DFT results

Crystal; Symmetry; System; Functional; Surface energy γ [J/m2]
Ba2Zn2O2SeTe; P3m1; (11-20) surface, 6.3 Å film; HSE06; 0.4
TaVN (11-20) surface; P3m1; d_slab = 7.5 Å; PBEsol; 3.1
IrCu3 (11-20) surface; R-3m; d_slab = 7.8 Å; PBEsol; 2.3
HgP2 (001) surface; P43212; d_slab = 14.7 Å; PET-MAD-S 1.6 (machine-learned potential); 0.4